First-principles data

indium vacancy with 2 incorporated hydrogen atoms near the interface of amorphous Al2O3 on amorphous In3GaZn2O8, in the amorphous In3GaZn2O8, 2.3 Å away from interface 1 by r²SCAN (remark: one site in one model; not checked against measurements) → dissociation energy into 2 separate interstitial H atoms 5.3 Å into amorphous In3GaZn2O8 (positive if bound), Fermi level at midgap in amorphous In3GaZn2O8 0.58 eV